DFT results

With AM05, we obtain for Mg₆SeS₅ (Pm, #6) (remark: doubtful: it includes the strain energy of another functional's geometry) an energy of mixing from MgSe and MgS in the R3m structure of 4.907 meV/atom. With HSE06 hybrid DFT, we obtain for a (0 1 0)-oriented surface of Rh-Cu compound Rh₅Cu (C2/m, #12) (d_slab = 7.5 Å) a calculated band gap of 0.00 eV. Calculations on a slab cut parallel to the (101̄0) plane of Ba-Ca-Pd compound BaCa₃Pd (film thickness ~14 Å, plane indexed on the ordered lattice, Eu replacing the outermost Ba atoms) with HSE06 hybrid DFT yield a work function of 2.74 eV. Calculations on a neutral Ga vacancy (site 2 of 4) in In₄Ga₄As₃Sb₅ (P1, #1) (32-site supercell, all Δμ = 0 relative to the elemental phases) with WC (remark: doubtful: it includes the strain energy of another functional's geometry) yield a formation energy of 2.19 eV. With r2SCAN meta-GGA, we obtain for substitutional Ag on the Pt site in Mg-Pt-Ga compound MgPt₂Ga (P4/mmm, #123) (1 out of 16) a lattice constant a of 4.073 Å, a lattice constant c of 3.629 Å, a mean distance from the doped site to its 12 nearest neighbours of 2.807 Å and a change in volume per atom of 0.792 %. Calculations on Y2TaNbO8 (P2) with GGA-PBEsol yield a density of 6.652 g/cm³, a mean distance to the nearest neighbour of 1.973 Å, a lattice constant a of 5.098 Å, a lattice constant b of 5.406 Å, a lattice constant c of 5.283 Å and a β of the conventional cell of 96.48 °. Calculations on substitutional Mn on the Ni site in Rh-Ni-Zn compound Rh₃NiZn₄ (P4/mmm, #123) (1 out of 4) with r2SCAN meta-GGA yield a lattice constant a of 2.987 Å, a lattice constant c of 11.70 Å, a mean distance from the doped site to its 8 nearest neighbours of 2.612 Å and a change in volume per atom of 1.332 %. Calculations on Zn substituting for Pb in rock-salt PbTe (Fm-3m) (1 in 16) with PET-OMat-S (machine-learned potential) yield a substitution energy of 0.42 eV.